Simulation summary

With PBEsol on HSE06 geometries, we obtain for the As–vacancy complex (As_Si–Vac_Si) in diamond cubic silicon (Fd-3m) (charge 0, spin 1/2, about Cs symmetry, nucleus: Si with 4 Si at 2.36 Å, 5.92 Å from the atom with the most spin, mean of 2 alike) an atomic spin population (Voronoi partitioning) of 0.016 electrons.